Calculated properties

## niobium chromium nitride Nb$_{4}$CrN$_{5}$ (I4/m, no. 87), (0 0 1) face, 4.3 Å film
r2SCAN meta-GGA results
theoretical band gap: 0.00 eV

## Sb$_{4}$SeTe$_{5}$ (Cm, no. 8), I replacing Te (site 3 of 5), 1 in 15
rVV10 results
lattice constant a: 7.678 Å
lattice constant b: 4.363 Å
lattice constant c: 20.05 Å
mean distance from the doped site to its 6 nearest neighbours: 3.375 Å
change in volume per atom: 0.681 %

## dilithium oxide (P4$_{2}$/mnm, no. 136), (0 0 1) face, 9.2 Å film
GW (G0W0@PBEsol) results
theoretical smallest direct gap: 5.422 eV

## intermetallic V$_{4}$W$_{3}$Mn (P4/mmm, no. 123), (1 1 0) face, 4.2 Å film
DFT-LDA results
density of states within about 0.2 eV of the Fermi level: 1.485 states/eV per atom

## Pb2CdO2Br2 (C2/m)
r2SCAN+rVV10 results
lattice constant a: 12.37 Å
lattice constant b: 3.880 Å
lattice constant c: 7.970 Å
density: 7.459 g/cm³
mean distance to the nearest neighbour: 2.400 Å
mean distance from Br to its 2 nearest neighbours: 2.867 Å

## RbCsO$_{2}$Cl (Cm, no. 8), (0 1 0) face, 4.9 Å film
mBEEF results
density of states within about 0.2 eV of the Fermi level: 2.087 states/eV per atom

## Pd$_{4}$Nb$_{4}$SiGe$_{3}$ (Pm, no. 6)
r2SCAN meta-GGA results
volume: 15.7 Å³ per atom

## intermetallic ZrRhZnIn (F$\bar{4}$3m, no. 216)
HSE06 hybrid DFT results
remark: doubtful: it includes the strain energy of another functional's geometry
formation energy: -0.62 eV per atom

## 211 MAX phase AlTa$_{2}$C, Ni replacing Al, 1 in 8
DFT (PBEsol) results
substitution energy: 1.11 eV

## TiNbTaBa$_{3}$O$_{9}$ (P3m1, no. 156)
SG4 results
theoretical band gap: 0.00 eV

## intermetallic MnGa$_{12}$ (Im$\bar{3}$, no. 204), Fe replacing Mn, 1 in 4
r2SCAN meta-GGA results
lattice constant a: 7.607 Å
mean distance from the doped site to its 12 nearest neighbours: 2.726 Å
change in volume per atom: -0.464 %

## Ag2InGaGeO6 (C2)
MACE-MPA-0 (machine-learned potential) results
bulk modulus: 95 GPa

## intermetallic BaCa$_{4}$Zn (P4/mmm, no. 123)
OFR2 results
density of states within about 0.2 eV of the Fermi level: 1.286 states/eV per atom

## AuCu (Pmma), Ga substituting for Au, 1 in 16
DFT (PBEsol) results
density of states within about 0.4 eV of the Fermi level: 0.295 states/eV per atom

## Ca5In (P4/mmm), Mg substituting for In, 1 in 4
DFT-LDA results
density of states within about 0.4 eV of the Fermi level: 1.019 states/eV per atom

## gallium aluminum phosphide Ga$_{7}$AlP$_{8}$ (Pm, no. 6), neutral H interstitial, 32-atom cell, from the pure elements
PBEsol+D3(BJ) results
remark: doubtful: it includes the strain energy of another functional's geometry
formation energy: 1.82 eV

## intermetallic VMnNi$_{14}$ (P4/mmm, no. 123), neutral B interstitial, 32-atom cell
N12 results
density of states within about 0.4 eV of the Fermi level: 1.401 states/eV per atom
spin polarisation near the Fermi level: -12.05 %
net spin moment of the cell: 10.88 μB
largest spin moment on one atom: 2.883 μB

## HgRbF$_{2}$Br (P2$_{1}$/m, no. 11), (1 1 0) face, 15.6 Å film
r2SCAN meta-GGA results
surface energy: 0.14 J/m²

## Zn$_{2}$Cd$_{2}$S$_{3}$Te (Pm, no. 6), Cu replacing Zn (next to 3 S and 1 Te), 1 in 8
r2SCAN meta-GGA results
substitution energy: 1.73 eV

## thortveitite-type Sc2Ge2O7 (C2/m), W substituting for Ge, 1 in 6
r2SCAN+D3(BJ) results
remark: doubtful: it includes the strain energy of another functional's geometry
substitution energy: 1.36 eV

## K2NaCoN6O12 (Fm-3), neutral K vacancy, 44-atom cell
r2SCAN meta-GGA results
net spin moment of the cell: 1 μB
largest spin moment on one atom: 0.053 μB

## calcium lanthanum cobalt phosphide CaLaCo$_{4}$P$_{4}$ (P4/mmm, no. 123), (1 0 1) face, 10.6 Å film
r2SCAN meta-GGA results
work function: 4.59 eV

## YAuAgIn (F-43m), (110) surface, 4.9 Å film
DFT-LDA results
density of states within about 0.2 eV of the Fermi level: 0.556 states/eV per atom

## ZnAlSbTe (R3m), (11-20) surface, 4.3 Å film
TM results
ionization potential: 5.32 eV